{"compound": "trigonal PtTi2S4Se2", "space_group": "P3m1", "system": "in the Hf2PtS4Se2 lattice", "method": "r2SCAN+D3(BJ)", "average nearest-neighbor distance ⟨dNN⟩ [Å]": 2.475, "average Ti-site bond length (6 nearest neighbors) [Å]": 2.503}
{"compound": "tetragonal AlGa2P3", "space_group": "I-4m2", "system": "under biaxial strain of +3% in the (001) plane, other dimensions fixed", "method": "r²SCAN", "average nearest-neighbor distance ⟨dNN⟩ [Å]": 2.409, "shortest bond length from Al to its first coordination sphere [Å]": 2.408, "longest Al–neighbour distance in the first coordination sphere [Å]": 2.408}
{"compound": "orthorhombic copper germanium selenide", "space_group": "Imm2", "system": "under biaxial strain of +1% in the (010) plane, other dimensions fixed", "method": "r²SCAN", "average nearest-neighbor distance ⟨dNN⟩ [Å]": 2.400, "shortest bond length from Se to its first coordination sphere [Å]": 2.385, "longest Se–neighbour distance in the first coordination sphere [Å]": 2.523}
{"compound": "P-AlTi3C", "system": "+2.25% strain along [110], no Poisson relaxation", "method": "r²SCAN", "average nearest-neighbor distance ⟨dNN⟩ [Å]": 2.266, "shortest bond length from C to its first coordination sphere [Å]": 2.084, "longest C–neighbour distance in the first coordination sphere [Å]": 2.107}
{"compound": "monoclinic ordered Zn0.5Cd0.5Ga2O4", "space_group": "C2/m", "system": "[001]–[010] shear strain: +3.6%", "method": "r²SCAN", "average nearest-neighbor distance ⟨dNN⟩ [Å]": 1.927, "shortest bond length from Zn to its first coordination sphere [Å]": 2.046, "longest Zn–neighbour distance in the first coordination sphere [Å]": 2.160}
{"compound": "orthorhombic Cu2WNbTa2", "space_group": "Cmmm", "system": "in the Ta2NbWRu2 lattice", "method": "r²SCAN", "average nearest-neighbor distance ⟨dNN⟩ [Å]": 2.743, "average Cu-site bond length (14 nearest neighbors) [Å]": 2.937}
{"compound": "FrBiBr6", "space_group": "R-3", "method": "r²SCAN", "average nearest-neighbor distance ⟨dNN⟩ [Å]": 2.838, "cell parameter a [Å]": 10.45, "cell parameter along the c axis [Å]": 9.516, "d_avg (Br site to first-shell neighbours) [Å]": 2.693}
{"compound": "GeSiC2", "space_group": "P-6m2", "system": "+1.5% uniaxial strain along [1-100], other dimensions held", "method": "r2SCAN+D3(BJ)", "average nearest-neighbor distance ⟨dNN⟩ [Å]": 1.828, "shortest bond length from Si to its first coordination sphere [Å]": 1.827, "longest Si–neighbour distance in the first coordination sphere [Å]": 1.837}
{"compound": "TaTiNb4Si4", "space_group": "P4/m", "system": "+1% biaxial strain in the (001) plane, other dimensions held", "method": "r²SCAN", "average nearest-neighbor distance ⟨dNN⟩ [Å]": 2.543, "shortest bond length from Si to its first coordination sphere [Å]": 2.432, "longest Si–neighbour distance in the first coordination sphere [Å]": 2.700}
{"compound": "orthorhombic Cs2H2FCl3", "space_group": "Fmm2", "system": "+2.4% strain along [100], no Poisson relaxation", "method": "r²SCAN", "average nearest-neighbor distance ⟨dNN⟩ [Å]": 1.944, "shortest bond length from Cs to its first coordination sphere [Å]": 3.531, "longest Cs–neighbour distance in the first coordination sphere [Å]": 3.566}
{"compound": "orthorhombic AlPt4Ti", "space_group": "Cmmm", "system": "under biaxial strain of +3% in the (001) plane, other dimensions fixed", "method": "r²SCAN", "average nearest-neighbor distance ⟨dNN⟩ [Å]": 2.640, "shortest bond length from Pt to its first coordination sphere [Å]": 2.618, "longest Pt–neighbour distance in the first coordination sphere [Å]": 3.154}
{"compound": "orthorhombic ordered Cd0.25Zn0.75S", "space_group": "Amm2", "system": "in the MgZn3S4 lattice", "method": "r²SCAN", "average nearest-neighbor distance ⟨dNN⟩ [Å]": 2.335, "average Cd-site bond length (4 nearest neighbors) [Å]": 2.469}
{"compound": "monoclinic ordered PdSeI0.5Br1.5", "space_group": "Pm", "system": "in the Pd2Te2IBr3 lattice", "method": "r2SCAN+rVV10", "average nearest-neighbor distance ⟨dNN⟩ [Å]": 2.612, "d_avg (Se site to first-shell neighbours) [Å]": 2.617}
{"compound": "monoclinic Sc2Te2Se", "space_group": "Cc", "system": "[010]–[001] shear strain: +3%", "method": "HSE", "average nearest-neighbor distance ⟨dNN⟩ [Å]": 2.772, "shortest bond length from Sc to its first coordination sphere [Å]": 2.691, "longest Sc–neighbour distance in the first coordination sphere [Å]": 3.086}
{"compound": "orthorhombic SbNbO4", "space_group": "Cmc2_1", "system": "under biaxial strain of +1.6% in the (001) plane, other dimensions fixed", "method": "HSE", "average nearest-neighbor distance ⟨dNN⟩ [Å]": 1.944, "shortest bond length from Sb to its first coordination sphere [Å]": 2.006, "longest Sb–neighbour distance in the first coordination sphere [Å]": 2.171}
{"compound": "rhombohedral V2MoS6", "space_group": "R-3", "system": "+2.4% strain along [11-20], no Poisson relaxation", "method": "rVV10", "average nearest-neighbor distance ⟨dNN⟩ [Å]": 2.386, "shortest bond length from Mo to its first coordination sphere [Å]": 2.438, "longest Mo–neighbour distance in the first coordination sphere [Å]": 2.450}
{"compound": "KHCl2", "space_group": "I4/mcm", "system": "on the lattice of KHBr2", "method": "r²SCAN", "average nearest-neighbor distance ⟨dNN⟩ [Å]": 2.043, "d_avg (Cl site to first-shell neighbours) [Å]": 1.567}
{"compound": "tetragonal TaZrC2", "space_group": "P4mm", "system": "in the TiTaC2 lattice", "method": "r²SCAN", "average nearest-neighbor distance ⟨dNN⟩ [Å]": 2.166, "average Zr-site bond length (6 nearest neighbors) [Å]": 2.214}
{"compound": "trigonal In2Sc3YN6", "space_group": "P3m1", "system": "under biaxial strain of +4.5% in the (10-10) plane, other dimensions fixed", "method": "HSE", "average nearest-neighbor distance ⟨dNN⟩ [Å]": 2.325, "shortest bond length from Y to its first coordination sphere [Å]": 2.411, "longest Y–neighbour distance in the first coordination sphere [Å]": 2.437}
{"compound": "TiZrGe", "space_group": "P4/nmm", "system": "on the lattice of TiVGe", "method": "r²SCAN", "average nearest-neighbor distance ⟨dNN⟩ [Å]": 2.459, "average Zr-site bond length (8 nearest neighbors) [Å]": 2.625}
{"compound": "trigonal GaBNSb", "space_group": "P3m1", "system": "under biaxial strain of +3.6% in the (0001) plane, other dimensions fixed", "method": "r²SCAN", "average nearest-neighbor distance ⟨dNN⟩ [Å]": 1.890, "shortest bond length from B to its first coordination sphere [Å]": 1.557, "longest B–neighbour distance in the first coordination sphere [Å]": 1.557}
{"compound": "tetragonal ordered Mg0.5Zn0.5O", "space_group": "P4/mmm", "system": "+1% strain along [110], no Poisson relaxation", "method": "r²SCAN", "average nearest-neighbor distance ⟨dNN⟩ [Å]": 2.117, "shortest bond length from O to its first coordination sphere [Å]": 2.117, "longest O–neighbour distance in the first coordination sphere [Å]": 2.143}
{"compound": "rhombohedral HfCuLiBr6", "space_group": "R3", "system": "[1-100]–[0001] shear strain: +1.5%", "method": "r2SCAN+D3(BJ)", "average nearest-neighbor distance ⟨dNN⟩ [Å]": 2.477, "shortest bond length from Hf to its first coordination sphere [Å]": 2.544, "longest Hf–neighbour distance in the first coordination sphere [Å]": 2.704}
{"compound": "gamma-TeO2", "space_group": "P212121", "system": "+1.5% shear strain between [010] and [001]", "method": "r²SCAN", "average nearest-neighbor distance ⟨dNN⟩ [Å]": 1.875, "shortest bond length from O to its first coordination sphere [Å]": 1.857, "longest O–neighbour distance in the first coordination sphere [Å]": 2.079}
{"compound": "tetragonal Cu3AgRh2", "space_group": "P4/mmm", "system": "in the Rh2AgZn3 lattice", "method": "r²SCAN", "average nearest-neighbor distance ⟨dNN⟩ [Å]": 2.605, "average Cu-site bond length (14 nearest neighbors) [Å]": 2.805}
{"compound": "tetragonal Sn2Ni2PbO7", "space_group": "I4/mmm", "system": "in the BaNi2Sn2O7 lattice", "method": "HSE", "average nearest-neighbor distance ⟨dNN⟩ [Å]": 2.121, "average Pb-site bond length (12 nearest neighbors) [Å]": 2.931}
{"compound": "Be4Se3O", "space_group": "P-43m", "system": "+2% uniaxial strain along [110], other dimensions held", "method": "r²SCAN", "average nearest-neighbor distance ⟨dNN⟩ [Å]": 1.954, "shortest bond length from Se to its first coordination sphere [Å]": 2.219, "longest Se–neighbour distance in the first coordination sphere [Å]": 2.241}
{"compound": "monoclinic ordered SnS0.2Se0.2Te0.6", "space_group": "Cm", "system": "in the Ge5SSeTe3 lattice", "method": "GGA-PBEsol", "average nearest-neighbor distance ⟨dNN⟩ [Å]": 2.847, "d_avg (Sn site to first-shell neighbours) [Å]": 2.891}
{"compound": "cubic PbRhNb", "space_group": "F-43m", "system": "in the NbRhSn lattice", "method": "r²SCAN", "average nearest-neighbor distance ⟨dNN⟩ [Å]": 2.671, "average Pb-site bond length (4 nearest neighbors) [Å]": 2.671}
{"compound": "rhombohedral ordered PbSi1.5Ge2.5", "space_group": "R3m", "system": "in the Sn2Si3Ge5 lattice", "method": "r²SCAN", "average nearest-neighbor distance ⟨dNN⟩ [Å]": 2.428, "average Pb-site bond length (4 nearest neighbors) [Å]": 2.620}
{"compound": "K2CuAuO4", "space_group": "Amm2", "system": "on the lattice of Rb2CuAuO4", "method": "HSE", "average nearest-neighbor distance ⟨dNN⟩ [Å]": 2.083, "d_avg (K site to first-shell neighbours) [Å]": 3.061}
{"compound": "hexagonal Pb2PtRhTi2", "space_group": "P-6m2", "system": "in the Ti2RhPtAl2 lattice", "method": "GGA-PBEsol", "average nearest-neighbor distance ⟨dNN⟩ [Å]": 2.550, "average Pb-site bond length (11 nearest neighbors) [Å]": 2.731}